formula	case	method	remark	result
the reaction SiCl3N(C(CH3)(NCH(CH3)2))(CH(CH3)2)* → iPr-amd* + SiCl3* on Co/Si-terminated CoSi(100)	iPr-amd: N,N'-diisopropylacetamidinate	r2SCAN+rVV10//rev-vdW-DF2	not checked against measurements; a lower, chelated state may have been missed; the slab's lower magnetic state isn't used	reaction energy (each species adsorbed separately) -2.00 eV
loss of one H atom from adsorbed CCHCHC to the Mo(110) surface, leaving CCHCC* and H*	-	RPBE//rev-vdW-DF2	not checked against measurements	reaction energy (each species adsorbed separately) 0.08 eV
the reaction CO2* → CO* + O* on Ru(0001) precovered with 9.8 CO per nm²	1.02 nm² cell	RPBE//rev-vdW-DF2	not checked against measurements	reaction energy (each species adsorbed separately) -0.09 eV
a-HfO2 with a surface OH coverage of 6.7 per nm²	reaction O-H* + benzaldehyde → O-(benzaldehyde·H)*, lateral cell area: 1.19 nm²	r2SCAN+rVV10	not checked against measurements; one patch of a glass that a learned potential made	reaction energy (from the separated reactants to the adsorbed products) -0.83 eV
CH3 transfer from adsorbed Si(CH3)(OC(CH3)(CHC(CH3)(O))) to the Cu(111) surface leaving adsorbed SiOC(CH3)(CHC(CH3)(O))	-	rev-vdW-DF2	not checked against measurements	reaction energy (each species adsorbed separately) 1.10 eV
surface reaction CHOH_ads → HCO_ads + H_ads on Al3Sc(111), Al/Sc termination	-	r2SCAN+rVV10//rev-vdW-DF2	not checked against measurements	reaction energy (each species adsorbed separately) -0.61 eV
the reaction BBB* → B2* + B* on Ni/Si-terminated NiSi(111)	-	RPBE//rev-vdW-DF2	not checked against measurements; the surface itself rearranges	reaction energy (each species adsorbed separately) -0.36 eV
the reaction Ta(N(CH3)2)2(NH3)* → Ta(N(CH3)2)(NH3)* + N(CH3)2* on N-terminated ε-TaN(10-11)	-	optB88-vdW//rev-vdW-DF2	this method puts whole depositions too far uphill	reaction energy (each species adsorbed separately) -0.04 eV
amorphous Si3N4 with 4.3×10¹⁴ cm⁻² NH2 and 4.3×10¹⁴ cm⁻² NH	reaction ZrCl4 → ZrCl3* + Cl*, lateral cell area: 1.16 nm²	HSE06-D3(BJ)//r2SCAN+rVV10	not checked against measurements; its edge-sharing tetrahedra may be unusually reactive; one patch of a glass that a learned potential made; other bonds change too; the slab has a lower form	reaction energy (from the separated reactants to the adsorbed products) -2.26 eV
reaction cyclo[CCCHCHCH]* → CCHCHCHC* on Si-terminated C49-TiSi2(021) (axes a < c < b)	-	rev-vdW-DF2	not checked against measurements	reaction energy (each species adsorbed separately) 0.38 eV
IrH(CO)3* dissociation into IrH(CO)2* and CO* on Ir(111)	-	rev-vdW-DF2	this method puts whole depositions too far uphill	reaction energy (each species adsorbed separately) -0.48 eV
bilayer-stepped 4H-SiC(0001), otherwise H-saturated	reaction SiH3* → SiH2* + H* (decomposition of an adsorbed fragment; the group's H moves to a surface C atom that is two bonds from its site) at two neighbouring atoms of a step's edge (C-SiH3 and bare C), 2.62 nm² slab cell	ωB97M-V//r2SCAN+rVV10 with a CCSD(T) cluster correction	not checked against measurements	reaction energy -0.78 eV
H loss from adsorbed CH3NH to give CH2NH* and H* on β-Mo2N(001) with Mo/N termination	-	rev-vdW-DF2	not checked against measurements	reaction energy (each species adsorbed separately) -0.42 eV
bare W(110)	reaction Mo(NtBu)2(NMe2)2 → Mo(NtBu)2(NMe2)* + NMe2* (Mo(NtBu)2(NMe2)2 = bis(tert-butylimido)bis(dimethylamido)molybdenum) at a full inhibitor layer of ethanol (bound by EtOH → C2H5O* + ½ H2; 6.7 per nm²), less one molecule per cell,, 1.48 nm² cell	rev-vdW-DF2//r2SCAN+rVV10	not checked against measurements; a product has no bond to the surface, and might desorb; the reference layer relaxed to a lower form	reaction energy (from the separated reactants to the adsorbed products) 0.91 eV
the reaction IrCp(CO)2* → Ir(cyclo[CCHCHCHCH])(CO)2* + H* on Si-terminated IrSi(011) (axes b < a < c)	-	RPBE//rev-vdW-DF2	this method puts whole depositions too far uphill	reaction energy (each species adsorbed separately) -0.51 eV
Rh(CH2CHCH2)(CO)2* dissociation into Rh(CO)2* and CH2CHCH2* on Rh(111)	-	RPBE//rev-vdW-DF2	this method puts whole depositions too far uphill	reaction energy (each species adsorbed separately) 0.23 eV